formula	space group	case	method	remark	result
bare wurtzite ZnO(10-10)	-	band of the antisymmetric Zn-O stretch of O bonded to Mo and three Zn (the lower in wavenumber of 2 such; one mode per cell) at the reacting site after the step MoO2Cl2 → MoO2Cl* + Cl*, 1.3 nm² cell	r2SCAN+rVV10	such values missed their lab check in r2SCAN+rVV10; the product may have lower forms; less sure, as it couples to atoms that were held	harmonic frequency 430 1/cm
ordered Hf<sub>0.5</sub>Zr<sub>0.5</sub>O<sub>2</sub>	Pc	V<sub>Zr</sub>-Ta<sub>Hf</sub> pair, polar orthorhombic phase, Hf and Zr in alternate (001) planes, charge -1, atom: Ta with 7 O at 1.90 to 2.29 Å, part of the defect	r2SCAN	-	net Bader charge on Ta in the ground state 2.91 e
amorphous In-Ga-Zn-O (In:Ga:Zn = 5:1:6)	-	O atom (bonded to 4 Zn; 2.85 Å from the defect) at two interstitial H from a split H2 (charge 0; as one H on metal and a hydroxyl; the metals nearest to either H are Zn at 1.7 Å, Zn at 1.8 Å, In at 2.7 Å, Zn at 2.7 Å and Zn at 2.7 Å)	r2SCAN	such values missed their lab check; a learned potential made the glass	¹⁷O NMR quadrupolar coupling parameter C_Q 1.92 MHz; EFG asymmetry parameter η 0.89
tetragonal SrTiO3	I4/mcm	Cd on Ti's site, net spin 1 μB at charge +1 and 0 μB at charge 0, in a metastable form at charge 0	r2SCAN	one charge would lose its carrier to a band; depends on the cell's size; may include a distortion of the host itself; such barriers missed their lab check, and real ones can be far lower	classical activation energy for electron capture at charge +1, from the CC diagram 0.34 eV
a-InZnO (In:Zn = 1:5)	-	O atom (bonded to 3 In and 1 Zn; 3.18 Å from the defect) at an O vacancy (charge +2; the missing O was bonded to 1 In and 3 Zn; nearest metals Zn at 2.0 Å, Zn at 2.2 Å, Zn at 2.5 Å, In at 2.6 Å and In at 3.3 Å)	r2SCAN	not checked against measurements; a learned potential made the glass; without the cell's charged background, about 0.2 eV higher per unit of positive charge; with the core hole its sign may differ	initial-state contribution to the O 1s binding energy shift from the average over O atoms in the defect-free film 0.72 eV; defect-induced initial-state shift in the O 1s binding energy of the same atom 0.21 eV
GaN (gallium mononitride)	-	V<sub>Ga</sub>-Mn<sub>Ga</sub> pair, charge +2, spin 5/2, about Cs symmetry, nucleus: Ga with 4 N at 1.93 to 1.95 Å, 5.17 Å from the atom with the most spin	r2SCAN on HSE06 geometries	a state with opposed spins is lower; the ground state is unsure; the isotropic part lacks core polarization; in a test radical the isotropic part was over 25% off the all-electron value	A<sub>iso</sub>(⁶⁹Ga) -21.3 MHz; Ga-69 dipolar hyperfine constant A<sub>dip</sub> (A∥ = A<sub>iso</sub> + 2A_dip) 0.29 MHz
bare W(110) slab	-	surface W atom (bonded to 10 W, and to Cl of the adsorbate; level with the adsorbate-free surface's top heavy atom; one of 6 alike) beside the adsorbed product of the step TiCl2* → TiCl* + Cl* (earlier: TiCl4 dissociates at its bond to Cl, then the fragment gives Cl to the face), coverage 0.88 per nm²	r2SCAN+rVV10	the product may have lower forms	W-W bond length (min) 2.64 Å; longest W–W bond length 3.21 Å; substrate–adsorbate bond distance d(W–Cl) 2.48 Å
reaction Ni(tmeda)Cl2* → Ni(CH3N(CH3)CH2CHN(CH3)CH3)Cl2* + H* on Al/Ni-terminated NiAl(110) precovered with 11.0 H per nm²	-	1.64 nm² cell, tmeda: tetramethylethylenediamine	harmonic transition-state theory on rev-vdW-DF2	this method missed its lab check on clean surfaces' barriers; the surface itself rearranges; may be too fast, as any rise to the separated fragments isn't counted	log10 of the forward rate constant in s⁻¹ at 200 °C -14.0; log10 of the forward rate constant in s⁻¹ at 300 °C -9.3; log10 of the forward rate constant in s⁻¹ at 400 °C -6.0; decadic logarithm of the reactive sticking coefficient at 300 °C in the absence of blocking by the layer -11.0
O vacancy near the interface between amorphous Al<sub>2</sub>O<sub>3</sub> and monolayer MoS<sub>2</sub>, Al<sub>2</sub>O<sub>3</sub> on top	-	4.4 Å into the amorphous Al2O3 from interface 1, at a site bonded to 3 Al	r2SCAN+rVV10	one site in one model; includes a wider rearrangement of the stack; not converged with the cell's size; a lower structure may be missing; the same calculation in HSE06 missed its lab check	effective correlation energy U_eff at charge state +1 -0.27 eV
diffusion of the Ni self-interstitial in bulk Pnma NiSi	-	-	PBEsol	the same calculation in r2SCAN missed its lab check; a path might leave an antisite behind	E<sub>mig</sub> 2.02 eV
transition state of the gas-phase reaction Hf(CH3O)(MeCp)2(CH3) + SiH3NHSiH3 → Hf(N(SiH3)2)(CH3O)(MeCp)2 + CH4	-	singlet path; second reactant: a molecular model of an imide bridge; surface modeled: silicon nitride	ωB97X-D3(BJ)	-	Hf-C Mayer bond order (breaking bond) 0.67; H-N Mayer bond order (breaking bond) 0.39; BO_Mayer(Hf–N) of the forming bond 0.37
one Br atom on free-standing graphene with a divacancy whose 4 rim atoms each carry one H	-	-	HSE06-D3(BJ) on r2SCAN+rVV10 geometries	barely checked against measurements	E<sub>b</sub> (most stable site, vs. free atom, positive when bound) 0.90 eV; formation energy at the deepest site with ½ Br<sub>2</sub> as reference 0.25 eV; deepest-site energy referenced to an adatom on the defect-free sheet -0.32 eV
dicobalt hexacarbonyl tert-butylacetylene adsorbed on Ge(100)-(2×1), with one Cl on each dimer atom	-	coverage 0.78 per nm², intact	r2SCAN+rVV10	-	adsorption-induced deformation energy of the surface 0.01 eV; E<sub>def</sub>(adsorbate) 0.02 eV; interaction energy of adsorbate and substrate frozen in their adsorbed geometries -0.65 eV; nonlocal dispersion component of E<sub>ads</sub> -0.50 eV
wurtzite Al<sub>0.67</sub>Sc<sub>0.33</sub>N(0001) grown on W(110) and capped with Al(111), under short-circuit conditions	-	8 cation planes thick, ordered alloy with zigzag chains of the rarer cation, bcc W and fcc Al strained to fit the film, abrupt single-domain model, polarized away from the top interface, at the interface that the polarization points toward	r2SCAN+rVV10	not checked against measurements; an electrode reconstructed	film–electrode spacing, measured from the outermost cations to the first electrode plane 2.60 Å; Δz<sub>buckling</sub> (first electrode layer) 0.35 Å; area-normalized Bader charge of the adjacent half-electrode -3.85 e/nm²; ⟨q<sub>Bader</sub>⟩ of the film's outermost N atoms -2.21 e; maximum N–cation rumpling at the film's termination (positive for N outward) -0.35 Å
bare Pd(111) slab	-	C atom (bonded to 2 O and C) of intact adsorbed acetic acid, coverage 0.95 per nm²	RPBE ΔSCF on r2SCAN+rVV10 geometries	-	C 1s core-level binding energy relative to E<sub>F</sub> (calibrated against one experimental peak) 287.51 eV
isolated slab with 8 metal-atom layers built from bulk ferroelectric Pca21 ZrO<sub>2</sub> in the (011) orientation	-	polar axis c, with 2 H2O taken up on each face per 38 Å² cell	PBEsol on r2SCAN+rVV10 geometries	the same calculation in r2SCAN+rVV10 missed its lab check; includes the effect of the field from its faces' net charge; the bare film is only metastable; it may have no barrier to the lower form; only metastable	[E(slab + n H<sub>2</sub>O) − E(bare slab) − n E(H<sub>2</sub>O)]/n -1.523 eV
Si<sub>3</sub>N<sub>4</sub> (trisilicon tetranitride)	-	Si primary knock-on atom (PKA), β-Si3N4 structure, bonded to 4 N, 182-atom cell at 0 K, kicked along [-0.54 0.06 0.49 -1], 34° from pointing at a bonded neighbour, on a line that passes 0.3 Å from the Si atom 3.0 Å ahead	r2SCAN molecular dynamics	-	greatest distance of the primary recoil atom from its original site for an initial kinetic energy of 88.7 eV 3.78 Å; greatest distance of the primary recoil atom from its original site for an initial kinetic energy of 97.2 eV 4.12 Å; greatest distance of the primary recoil atom from its original site for an initial kinetic energy of 106 eV 4.45 Å
InN(0001)-(2×2)-In_ad, clean surface	-	reaction CH4(g) → CH3* + H* (dissociative adsorption; CH3 goes to the In rest atom and H to the In adatom) at an adatom and the nearest rest atom (bare In and bare In), 1.30 nm² cell	transition-state theory on rev-vdW-DF2//r2SCAN+rVV10	r2SCAN+rVV10 missed its lab check on barriers; its electronic state is in doubt; the path was followed in a higher electronic state	log₁₀ of the rate of crossing the barrier from the gas, per free site, in s⁻¹, at p = 1 Torr and T = 400 °C -7.4; log₁₀ of the rate of crossing the barrier from the gas, per free site, in s⁻¹, at p = 1 Torr and T = 550 °C -5.4; log₁₀ of the rate of crossing the barrier from the gas, per free site, in s⁻¹, at p = 1 Torr and T = 700 °C -4.0
cubic calcium difluoride	-	O<sub>F</sub>-Na<sub>Ca</sub> pair, charge +2, Cs symmetry, atom: the defect's Na, with 5 F and 1 O as neighbours	r2SCAN	the structure may be metastable in r2SCAN; the structure changed as it relaxed	maximum eigenvalue of the atom's 3×3 on-site Hessian block (all other atoms frozen) 7.80 eV/Å²; on-site force constant along the intermediate principal axis (all other atoms fixed) 6.92 eV/Å²; on-site force constant along the softest direction (all other atoms fixed) 5.09 eV/Å²
chlorinated α-Al<sub>2</sub>O<sub>3</sub>(0001), with 5.1 terminal Cl and 5.1 bridging OH per nm²	-	O atom (in C9H21O3Ti; bonded to C and Ti) of the adsorbed product of the step O-H* + Ti(OiPr)4 → O-Ti(OiPr)3* + iPrOH, coverage 0.73 per nm²	HSE06 ΔSCF on r2SCAN+rVV10 geometries	not checked against measurements; the product may have lower forms	ΔE<sub>B</sub> O 1s vs. gas-phase Ti(OiPr)4 O bonded to C and Ti 2.18 eV
zeta-diniobium pentoxide	-	Zn<sub>Nb</sub> defect	HSE06	-	closest zinc–oxygen distance, charge state 0 1.96 Å; off-centre displacement of the Zn atom at charge 0 0.50 Å; closest zinc–oxygen distance, charge state -3 1.97 Å; off-centre displacement of the Zn atom at charge -3 0.07 Å
the reaction MoO2Br2* + B* → MoO2Br* + BBr* on Mo(110) precovered with 23.2 B per nm²	-	1.12 nm² cell	RPBE//rev-vdW-DF2	-	transition-state energy relative to that on the clean surface, both referenced to the gas phase 1.81 eV
decomposition of surface-bound CCHCHCHCCHCHC to surface-bound CCHCHCCCHCHC and hydrogen adatom on Pt(111)	-	-	optB88-vdW//rev-vdW-DF2	the same calculation in rev-vdW-DF2 missed its lab check	forward activation barrier from the adsorbed reactant 0.68 eV
bare TiN(100)	-	surface Ti atom (bonded to 5 N, and to O of the adsorbate; 0.3 Å above the adsorbate-free surface's top heavy atom) beside intact adsorbed MoOCl4, coverage 0.86 per nm²	RPBE ΔSCF on r2SCAN+rVV10 geometries	its lab check passed, but had no case like this; partly dissociated, with a bond stretched by over 18%; may be in another magnetic state; may include a change of magnetic state	Ti 2p3/2 CLS relative to the substrate component 0.27 eV
In<sub>2</sub>O<sub>3</sub> with an amorphous structure	-	In atom (bonded to 4 O; 3.37 Å from the defect) at an O vacancy holding one H (charge +1; as H on metal; the missing O was bonded to 4 In; nearest metals In at 2.1 Å, In at 2.1 Å, In at 2.4 Å, In at 2.5 Å and In at 3.5 Å)	LAK on r2SCAN geometries	such values missed their lab check, which had only other elements; a learned potential made the glass	QCC C_Q for In-115 267 MHz
H/4H-SiC(0001) at a coverage of one H on every surface Si site	-	etch step (*C)3Si• + XeF2(g) → (*C)3SiF + XeF(g) (the dangling bond taking F from XeF2), 0.98 nm² cell	RPBE//r2SCAN+rVV10	not checked against measurements; on the hexagonally stacked one of this polytype's two terraces	overall reaction energy (isolated reactants to isolated products) -3.63 eV; reaction energy from separated reactants to adsorbed products -3.60 eV; energy required to desorb the volatile reaction product -0.04 eV
hydroxylated anatase TiO2(001), with 4.7 terminal OH per nm²	-	C atom (bonded to 2 H and 2 C; one of 2 alike) of intact adsorbed BuOH, coverage 0.78 per nm²	HSE06 ΔSCF on r2SCAN+rVV10 geometries	not checked against measurements; the real surface's full reconstruction is left out	core-level C 1s binding-energy shift (relative to C bonded to 2 H and 2 C in gaseous BuOH, a mean over 2 such atoms) -0.07 eV
alpha-cristobalite SiO<sub>2</sub> (101) surface, single silanol coverage 4.9 /nm²	-	reaction O-Mn(C5H5)* + N2H4 → O-Mn(NHNH2)* + CpH (co-reactant's ligand exchange; following O-H* + MnCp2 → O-Mn(C5H5)* + CpH; the grafted Mn is bonded to one O and one OH of the surface), 1.63 nm² cell	transition-state theory on r2SCAN+rVV10	this method missed its lab check on barriers; the products lie above the transition state; the reference surface isn't in its lowest form	log₁₀ of the rate of crossing the barrier from the gas, per free site, in s⁻¹, at p = 1 Torr and T = 200 °C 1.8; log₁₀ of the rate of crossing the barrier from the gas, per free site, in s⁻¹, at p = 1 Torr and T = 300 °C 1.6; log₁₀ of the rate of crossing the barrier from the gas, per free site, in s⁻¹, at p = 1 Torr and T = 400 °C 1.5; log₁₀ of the first-order rate constant for reaction from the adsorbed state, in s⁻¹, at 100 °C 0.2; log₁₀ of the first-order rate constant for reaction from the adsorbed state, in s⁻¹, at 200 °C 2.8; log₁₀ of the first-order rate constant for reaction from the adsorbed state, in s⁻¹, at 300 °C 4.4
amorphous In-Ga-Zn oxide (In:Ga:Zn = 1:3:6)	-	Zn atom (bonded to 4 O; 3.57 Å from the defect) at interstitial H (charge -1; as H on metal; nearest metals Zn at 1.6 Å, Zn at 1.9 Å, Zn at 2.7 Å, Ga at 2.9 Å and Zn at 3.3 Å)	r2SCAN	such values missed their lab check; a learned potential made the glass; usually not the lowest form at this charge; includes a lasting rearrangement of the glass	C_Q(⁶⁷Zn) 34.3 MHz; EFG asymmetry parameter η 0.74
Be/Ti co-substituted wurtzite AlN with cation-site fractions of 12.5% Be and 12.5% Ti	-	stress-free, one quasi-random Al36Be6Ti6N48 cell, lowest unconstrained path found for polarization reversal in 48 formula units	HSE06 on r2SCAN+rVV10 geometries	not checked against measurements	polarization switching barrier 64.3 meV per formula unit
ScAl	Pm-3m	Sb on Al's site	r2SCAN	-	Sb Bader charge -1.80 e; magnetic moment on the Sb atom 0 μB; V<sub>rel</sub> 7.9 Å³; shortest Sb-Sc interatomic distance 2.95 Å; shortest Sb-Al interatomic distance 3.46 Å
individual Mo adatom on Co(0001) in the presence of 0.25 ML of coadsorbed I	-	-	RPBE	it has partly or wholly broken a bond of the surface; functionals disagree on its spin; the added element's arrangement is assumed	shortest distance to an Co atom at the transition state of the lowest-barrier hop 2.22 Å; Δz from the clean surface's topmost atom, at the saddle point of the hop with the lowest activation energy -0.59 Å; Bader charge in the transition state (TS) of the easiest hop 0.70 e; magnitude of the adatom's Hirshfeld spin moment at the transition state of the lowest-barrier hop 1.11 μB